Calculated properties

α-NaFeO2-type InNaO2 (#166), cell parameters taken from CuInO2 by DFT-PBEsol -> average nearest-neighbor distance ⟨dNN⟩ 1.985 Å, average of the 2 shortest interatomic distances from the Na site 1.935 Å
rhombohedral InBPSb (#160), +3% biaxial strain in (0001), no Poisson relaxation by DFT-PBEsol -> average nearest-neighbor distance ⟨dNN⟩ 2.219 Å, distance from phosphorus to the closest atom in its first coordination shell 1.959 Å, longest P–neighbour distance in the first coordination sphere 1.959 Å
SrAl2 (Fd-3m), on the lattice of LaAl2 by DFT-PBEsol -> average nearest-neighbor distance ⟨dNN⟩ 3.014 Å, average of the 16 shortest interatomic distances from the Sr site 3.379 Å
cubic Al3Sc (#221), cell parameters taken from RhAl3 by DFT-PBEsol -> average nearest-neighbor distance ⟨dNN⟩ 2.717 Å, average of the 12 shortest interatomic distances from the Sc site 2.717 Å
tetragonal ordered In0.5Ga0.5N (#122), cell parameters taken from YGaN2 by DFT-PBEsol -> average nearest-neighbor distance ⟨dNN⟩ 2.059 Å, average of the 4 shortest interatomic distances from the In site 2.251 Å
LiF (Fm-3m), +3% uniaxial strain along [001], other dimensions held by DFT-PBEsol -> average nearest-neighbor distance ⟨dNN⟩ 2.001 Å, distance from fluorine to the closest atom in its first coordination shell 2.001 Å, longest F–neighbour distance in the first coordination sphere 2.062 Å
AlB2-type HfB2, under +1.5% shear between [1-100] and [11-20] by DFT-PBEsol -> average nearest-neighbor distance ⟨dNN⟩ 2.025 Å, distance from hafnium to the closest atom in its first coordination shell 2.488 Å, longest Hf–neighbour distance in the first coordination sphere 2.504 Å
tetragonal GaYN2 (#115), -3% biaxial strain in (001), no Poisson relaxation by DFT-PBEsol -> average nearest-neighbor distance ⟨dNN⟩ 2.020 Å, distance from gallium to the closest atom in its first coordination shell 1.968 Å, longest Ga–neighbour distance in the first coordination sphere 1.968 Å
inverse perovskite Sr3NSb, +2.4% biaxial strain in (111), no Poisson relaxation by DFT-PBEsol -> average nearest-neighbor distance ⟨dNN⟩ 2.816 Å, distance from nitrogen to the closest atom in its first coordination shell 2.606 Å, longest N–neighbour distance in the first coordination sphere 2.606 Å
body-centered cubic Na, under +3.38% shear between [110] and [001] by DFT-PBEsol (remark: doubtful) -> average nearest-neighbor distance ⟨dNN⟩ 3.556 Å, distance from sodium to the closest atom in its first coordination shell 3.556 Å, longest Na–neighbour distance in the first coordination sphere 3.671 Å
fluorite-type PtGa2 (Fm-3m), on the lattice of PtAl2 by DFT-PBEsol -> average nearest-neighbor distance ⟨dNN⟩ 2.553 Å, average of the 4 shortest interatomic distances from the Ga site 2.553 Å
cubic IrMo3 (#223), cell parameters taken from Nb3Ir by DFT-PBEsol -> average nearest-neighbor distance ⟨dNN⟩ 2.631 Å, average of the 14 shortest interatomic distances from the Mo site 2.970 Å